First-principles data

aqueous cleavage of the Si-Si bond of SiH-Si under the dimer of a nine-atom cage cut from Si(100) and capped with H (a cluster model of silicon) by HF, direct mechanism with no adduct intermediate, 3 additional explicit waters, etchant concentration 1 mol/L
functional: ωB97M-V/SMD//B3LYP-D4
remark: this method missed its lab check; the change with temperature is unreliable; rough, as its top isn't a saddle
largest free energy barrier at 80 °C measured from the reactants or any preceding minimum: 124.0 kJ mol⁻¹
log10 k (Eyring, per bond, k in s⁻¹, 80 °C, 1 M etchant): -5.5

bond-breaking attack of two HF on the Si–Si bond of the Si model cluster SiH2(SiH3)-SiH3 in water, direct reaction with 1 M pre-associated etchant without forming an adduct, 3 extra explicit solvent waters
functional: ωB97M-V/SMD//B3LYP-D4
remark: this method missed its lab check; the change with temperature is unreliable
largest free energy barrier at 80 °C measured from the reactants or any preceding minimum: 131.1 kJ mol⁻¹
log10 of the pseudo-first-order Eyring rate constant per bond in s⁻¹ at 80 °C and 1 mol/L preassociated etchant: -6.5